| Formula | Space group | Case | Theory | Result |
|---|---|---|---|---|
| Al3Pt4Ca2Si | #115 | Sn_Al defect (5-fold site), 1-in-12 replacement | r²SCAN+D3(BJ)-ATM | ΔE_sub 0.90 eV |
| Ir2CoCr9 | #71 | - | PBEsol+DMFT | largest local d moment surviving at long times in the paramagnet 0.787 μ_B; largest instantaneous d-shell magnetic moment 2.018 μ_B; effective mass enhancement 1.542 |
| AlNiPdTi | #216 | - | EAM (force field) | single-crystal elastic constant C11 73.22 GPa; single-crystal elastic constant C12 92.48 GPa; single-crystal elastic constant C44 52.91 GPa |
| Ru2SrGeAs | #107 | neutral V_Sr defect, 25-atom supercell | DFT (r2SCAN) | DOS near EF (about ±0.4 eV) 0.515 states/eV per atom |
| (11-20) ZnRu4Ti3 surface | #166 | slab thickness = 4.3 Å | hybrid DFT (HSE06) | WF 4.43 eV |
| (100) Sc5AsSe5 surface | #12 | slab thickness = 17.1 Å | r²SCAN+D3(BJ)-ATM+SOC | theoretical VBM–CBM gap 0.00 eV |
| Cu4AgLa2Ge3 | #115 | neutral V_La defect, 30-atom supercell | DFT-PBEsol | DOS near EF (about ±0.4 eV) 0.421 states/eV per atom |
| (010) ordered Ba0.5Ca0.5O surface | #62 | slab thickness = 5.5 Å | DFT-PBEsol | ionization potential (IP) 2.60 eV |
| SrAuAs | P63/mmc | (11-20) surface, 6.7 Å film | HISS | ionization potential (IP) 4.30 eV |
| Ta2ScSr3O9 | #164 | - | HISS | DOS near EF (about ±0.4 eV) 0.178 states/eV per atom |
| SrB2PtO6 | #148 | Ge_B defect, x_Ge = 25% | DFT (LDA) | total spin moment per cell 0.976 μ_B; largest atomic spin magnetic moment 0.201 μ_B |
| Nb7Mo5 | Cmmm | neutral N interstitial, 24-atom cell, Mo-rich | DFT (r2SCAN) | ΔEf -1.90 eV |